compound & space group & system & theory & remark & A$_{iso}$(²⁹Si) [MHz] & anisotropic part b of the silicon-29 hyperfine interaction (where A∥ = a + 2b) [MHz] \\
\hline
4H-SiC & P6$_{3}$mc & As-for-Si substitution complexed with a vanadium-for-Si substitution, 4H polytype, charge +1, spin 1/2, on the hexagonal site of Si and the quasi-cubic site of Si, about Cs symmetry, nucleus: Si with 4 C at 1.87 to 1.90 Å, 3.04 Å from the atom with the most spin & r2SCAN on HSE06 geometries & the isotropic part lacks core polarization & -47.2 & -2.61 \\